orthorhombic ZnHf (Cmcm) by PBEsol -> bulk modulus 123 GPa
orthorhombic TiTe5 (Cmcm) by r2SCAN+D4 -> bulk modulus 24 GPa
Mg2W3N5 (P-6m2) by r²SCAN -> bulk modulus 296 GPa
triclinic Mo5PbBa4O10F20 (P1) by r²SCAN -> bulk modulus 34 GPa
monoclinic ReTl3O5 (P21) by r²SCAN -> bulk modulus 13 GPa
orthorhombic Na2Ge2Se5 (Pna21) by r2SCAN+rVV10 -> bulk modulus 22 GPa
tetragonal CuBaSF (P4/nmm) by r²SCAN -> bulk modulus 67 GPa
InB3P4 (I-42m) by r²SCAN -> bulk modulus 128 GPa
Sc4Se5 (I4/m) by r²SCAN -> bulk modulus 71 GPa
rock-salt InSe by r2SCAN+rVV10 -> bulk modulus 61 GPa; vs experiment: bulk modulus = 51.2 GPa (rock-salt, high-pressure phase, equation of state extrapolated to zero pressure, powder XRD)
monoclinic Ti16C5N3 (Cm) by r²SCAN -> bulk modulus 166 GPa
K2PbSnBr2Cl4 (P21/c) by r2SCAN+rVV10 -> bulk modulus 21 GPa
monoclinic Sn3HfO8 (P2) by r2SCAN+rVV10 -> bulk modulus 200 GPa
monoclinic MoVBiO7 (P21) by r2SCAN+rVV10 -> bulk modulus 56 GPa
Ni6OF10 (P-1) by r2SCAN+U -> bulk modulus 109 GPa
tetragonal Ga4Ni2Co (I4/mmm) by r²SCAN -> bulk modulus 150 GPa